Q: What does DFT (r2SCAN) give for a (107) slab of niobium phosphide (I4₁md, No. 109)?
A: The surface energy σ is 2.40 J/m^2.

Task: estimate the r2SCAN+rVV10 result for a (101) slab of cadmium tin phosphide chalcopyrite.
Answer: surface energy σ 0.89 J/m^2

Q: What does DFT (r2SCAN) give for a (001) slab of Sc₃Pt₇Si₄ (C2/m, No. 12)?
A: The surface energy σ is 1.55 J/m^2.

Task: estimate the r2SCAN+rVV10 result for a (11-2) slab of MgSbF₅ (C2/c, No. 15).
Answer: surface energy σ 0.51 J/m^2

Task: estimate the DFT (r2SCAN) result for a (310) slab of half-Heusler YPdSb (F-43m, No. 216).
Answer: surface energy σ 1.24 J/m^2

Task: estimate the DFT (r2SCAN) result for a (112) slab of Ta₂Ni₃Ru₃ (Pmmm, No. 47).
Answer: surface energy σ 2.62 J/m^2

Q: What does DFT (r2SCAN) give for a (100) slab of Ta₂PtBe₂ (P4/mbm, No. 127)?
A: The surface energy σ is 3.27 J/m^2.

Q: What does DFT (r2SCAN) give for a (100) slab of LaY₇V₈O₃₂ (I-4, No. 82)?
A: The surface energy σ is 1.37 J/m^2.